Computed values

OsAl (Pm-3m), interstitial Br, under 1 bar each of HBr and H2, if no compound forms; r²SCAN+rVV10 on rescaled r²SCAN geometries (remark: not checked against measurements; the small cell strains the interstitial, raising its energy); log10 of the bromine solubility (atoms per host atom) at 100 °C: -123.3; log10 of the bromine solubility (atoms per host atom) at 400 °C: -70.8; log10 of the bromine solubility (atoms per host atom) at 800 °C: -46.4
AlN₂Ti (I4₁/amd, #141), interstitial Br, Br kicks out one N and occupies its site, HBr and H₂ partial pressures of 1 bar each, neglecting compound formation; PBEsol on rescaled r²SCAN geometries (remark: not checked against measurements; the small cell strains the interstitial, raising its energy); log10 of the bromine solubility (atoms per host atom) at 100 °C: -139.0; log10 of the bromine solubility (atoms per host atom) at 400 °C: -79.4; log10 of the bromine solubility (atoms per host atom) at 800 °C: -51.7
Ta (Im-3m, #229), interstitial Br, at 1 bar Br₂, assuming no compound formation; DFT (r2SCAN) (remark: not checked against measurements); log10 of the bromine solubility (atoms per host atom) at 100 °C: -55.7; log10 of the bromine solubility (atoms per host atom) at 400 °C: -33.0; log10 of the bromine solubility (atoms per host atom) at 800 °C: -22.4